Calculated properties

crystal	symmetry	method	absorption of a small sphere in water (400 to 700 nm) [μm²/μm³]	absorption of a small sphere in water (700 to 1350 nm) [μm²/μm³]
HfZrRu	No. 107	r2SCAN	9.7	5.8
MoMnIr6	No. 123	r2SCAN	6.6	2.6
PdCu4Ag	Cmmm	r2SCAN	24	3.8
Sr9Bi3N2	P-3m1	r2SCAN+rVV10	7.3	10
Ti5Mn	P4/mmm	r2SCAN	11	5.7
BaCu3Ge2	C2/m	r2SCAN	20	5.9
La2Zn3Si6	Cmcm	r2SCAN	8.3	2.9
PtAu2Zn3	No. 123	r2SCAN	24	1.7
AuInSn	No. 2	r2SCAN	9.1	2.9
La2Rh3Pt	R-3m	r2SCAN	13	3.1
BaSr2GeO	P4/mmm	r2SCAN+rVV10	15	5.0
CaRuPd2Ga4	No. 166	r2SCAN	19	6.4
FeRu3O6	No. 65	r2SCAN+U	21	9.0
W2Rh2Pt	No. 15	r2SCAN	8.1	3.3
LiPrSn	No. 186	r2SCAN	18	5.4
Ca2CuSn6	No. 38	r2SCAN	17	3.4
Sc2HfRh5B2	No. 127	r2SCAN	14	5.4
La6SeS5	No. 12	r2SCAN+rVV10	46	11
Ag2Al	Pnma	r2SCAN	17	3.6
Zr5Si3P	P63/mcm	r2SCAN	13	4.8
Y2Ir3Si	No. 194	r2SCAN	12	5.0
Pt2Cu3Au3	No. 71	r2SCAN	21	4.1
Ti2V4Al3C3	No. 15	r2SCAN	12	6.1
Ru2Rh2Pt	No. 164	r2SCAN	6.3	2.0